DFT results

According to HSE, a (110)-oriented surface of cubic AuBa2P in Fm-3m (13.8 Å thick layer) has a surface energy per unit area of 0.5 J/m^2.
At the r²SCAN level, a (100)-oriented surface of tetragonal CuMg4Rh3 in I4/mmm (10.9 Å thick layer) shows a surface energy per unit area of 1.5 J/m^2.
According to optB88-vdW, a (001)-oriented surface of orthorhombic LaSi3Sr in Cmcm (14.1 Å thick layer) (remark: doubtful: it includes the strain energy of another functional's geometry) has a surface energy per unit area of 0.8 J/m^2.
According to GGA-PBEsol, a (001)-oriented surface of monoclinic In2Mg5Sn2 in C2/m (12.4 Å thick layer) has a surface energy per unit area of 0.6 J/m^2.
At the PBEsol+U level, a (100)-oriented surface of tetragonal AgO4VZn in I-4 (7.6 Å thick layer) (remark: doubtful: it includes the strain energy of another functional's geometry) shows a surface energy per unit area of 0.6 J/m^2.
According to rev-vdW-DF2, a (010)-oriented surface of orthorhombic AlLa2Si in Pmc21 (12.1 Å thick layer) (remark: doubtful: it includes the strain energy of another functional's geometry) has a surface energy per unit area of 1.2 J/m^2.
At the r²SCAN+SOC level, a (100)-oriented surface of tetragonal AuSi2SrZn in I-4m2 (4.3 Å thick layer) (remark: doubtful: it includes the strain energy of another functional's geometry) shows a surface energy per unit area of 1.0 J/m^2.
According to PET-MAD-S 1.6 (machine-learned potential), the (11-20) surface of VTa2NbC4 in R-3m (4.6 Å film) has a surface energy per unit area of 3.7 J/m^2.
According to GGA-PBEsol, a (311)-oriented surface of cubic CrIr3 in Pm-3m (4.6 Å thick layer) has a surface energy per unit area of 3.4 J/m^2.
At the HSE level, a (010)-oriented surface of orthorhombic Al5Co4Ir in Cmmm (10.1 Å thick layer) (remark: doubtful: it includes the strain energy of another functional's geometry) shows a surface energy per unit area of 2.5 J/m^2.
According to HSE, a (11-20)-oriented surface of rhombohedral MgPb4S2Se3 in R3m (4.2 Å thick layer) (remark: doubtful: the cells may differ in a second way, such as a distortion that only some of them made, so their differences needn't come from the stated change) has a surface energy per unit area of 0.1 J/m^2.
According to r²SCAN, a (110)-oriented surface of orthorhombic Co4NiPt in Pmm2 (6.2 Å thick layer) has a surface energy per unit area of 2.1 J/m^2.